Computed values

When Sr2AgGaF8 in C2/m is calculated with r2SCAN meta-GGA, the E_form is -3.25 eV per atom.
When Pb2IBrF2 in P4mm, tetragonal is calculated with r²SCAN+rVV10, the E_form is -1.78 eV per atom.
When lead selenide in P6_3mc, hexagonal is calculated with r²SCAN+rVV10, the E_form is -0.61 eV per atom. Experiment gives PbSe (Fm-3m) a formation enthalpy of -102.9 kJ/mol (298 K).
When RuBi2AgO8 in Cmmm, orthorhombic is calculated with r2SCAN meta-GGA, the E_form is -0.82 eV per atom.
When RhNi4Ca2As3 in P-4m2, tetragonal is calculated with r2SCAN meta-GGA, the E_form is -0.61 eV per atom.
We ran r²SCAN+rVV10 on C15H12ClFN2O5 in P-1, triclinic and found that its E_form is -0.23 eV per atom.
We ran r²SCAN+U on Na3NiRh3O8 in R-3m and found that its E_form is -1.35 eV per atom.
When Hf3ZnO in Cmcm is calculated with r2SCAN meta-GGA, the E_form is -1.23 eV per atom.
When Nb2UCsO8 in P-3m1, trigonal is calculated with r²SCAN+U, the E_form is -3.00 eV per atom.
When PtNiTi2Ge2 in Pm, monoclinic is calculated with r2SCAN meta-GGA, the E_form is -0.84 eV per atom.
We ran r2SCAN meta-GGA on Be3AuRh2 in P4/mmm, tetragonal and found that its E_form is -0.55 eV per atom.
When Ga7Pd2Mg3 in R-3m, rhombohedral is calculated with r2SCAN meta-GGA, the E_form is -0.25 eV per atom.